DFT results

compound, symmetry, case, theory, remark, result, measured
Mg₂TiSiO₆, R3, at 3 GPa, PBE, -, static εr 14, -
TaTi2C3, P-3m1, -, PBEsol, -, mean atomic volume 10 Å³/atom, -
ReMoO₆, -, freestanding sheet, MS2, doubtful, workfunction 6.7 eV, -
InGa2AlO6, R3, -, PBEsol, -, calculated Eg 2.4 eV, -
ordered In₀.₄Al₀.₆As, R3m, -, PBE, -, electron band mass 0.04 m₀, -
ordered Ge₁.₅Si₁.₅N₄, Pm, -, PET-OMat-S (machine-learned potential), -, enthalpy of formation -0.6 eV/atom, -
B₂PN, -, "freestanding sheet, both in-plane lattice constants changed by -3%", WC, -, ionization potential 4.4 eV, -
MgZn4S3Se2, R3m, -0.8% biaxial strain in the (0001) plane, PBEsol, -, electron band mass 0.15 m₀, -
Nb2RuCu, P4/mmm, -, rev-vdW-DF2, -, calculated Eg 0.0 eV, -
rhombohedral BiFeO3, R3c, +0.75% biaxial strain in the (0001) plane, PBEsol, -, unit-cell edge length a 5.586 Å; unit cell dimension c 13.55 Å; D_calc 8.514 g/cm³; mean nearest-neighbour (NN) spacing 2.015 Å; minimum first-shell coordination distance d_min of Bi 2.305 Å; longest Bi bond length in the first coordination shell 2.454 Å, "unstrained BiFeO3 (R3c): density = 8.37 g/cm³; unstrained BiFeO3 (rhombohedrally distorted perovskite, R3c): a = 5.578, c = 13.868 Å (hexagonal setting)"
Mg3Sc3Tl2, Amm2, -, PBE, -, electronic density of states near the Fermi level (within about 0.2 eV) 0.750 states/eV per atom, -
ordered Cd₀.₅Zn₀.₅Al₂O₄, F-43m, uniaxial [110] strain of +1.5%, PBE, -, electron band mass 0.31 m₀, -